Simulation summary

Compound & Case & Theory & Pb–F separation [Å] \\
\hline
gaseous PbF⁺ & singlet, cation of: lead monofluoride & ωB97X-D3(BJ) & 1.973 \\